Computed values

bare Ru(0001) slab, Si atom (bonded to 3 Ru of the surface) of intact adsorbed SiH3, adsorbate coverage of 0.99 per nm² | PBEsol ΔSCF on r2SCAN+rVV10 geometries (remark: not checked against measurements; at best metastable, as a reacted form is lower) | core-level Si 2p3/2 binding-energy shift (relative to Si bonded to 4 H in gaseous SiH4, after adding the adsorbate-free surface's work function) -2.66 eV
dried amorphous SiO2, with strained, exposed Si and 1.4 free OH per nm², Si atom (bonded to 2 N and 2 C) of intact adsorbed SiMe2(NMe2)2, coverage 0.69 per nm² | PBEsol ΔSCF on r2SCAN+rVV10 geometries (remark: not checked against measurements; one small patch, and a learned potential made the glass; the surface is metastable, as it has a lower form) | core-level Si 2p3/2 binding-energy shift (relative to Si bonded to 2 N and 2 C in gaseous SiMe2(NMe2)2) 1.43 eV
Si(100)-(2×1):H,NH2 with one of each on every dimer and all NH2 along the same edge of the row, Si atom (in C3H9Si; bonded to 3 C, and to N of the surface) of the adsorbed product of the step N-H* + SiMe3(NMe2) → N-SiMe3* + HNMe2, adsorbate coverage of 0.85 per nm² | HSE06 ΔSCF on r2SCAN+rVV10 geometries (remark: not checked against measurements; the product may have lower forms) | core-level Si 2p3/2 binding-energy shift (relative to Si bonded to N and 3 C in gaseous SiMe3(NMe2)) -1.06 eV
bare, unpassivated (110) RuAl, Si atom (in C6H15O3Si; bonded to 3 O, and to Ru of the surface) of reacted Si(OEt)4 (split into C6H15O3Si (on Al and Ru) and C2H5O (on Al and Ru)), adsorbate coverage of 1.00 per nm² | PBEsol ΔSCF on r2SCAN+rVV10 geometries (remark: not checked against measurements; other products may be lower) | core-level Si 2p3/2 binding-energy shift (relative to Si bonded to 4 O in gaseous Si(OEt)4, after adding the adsorbate-free surface's work function) -1.28 eV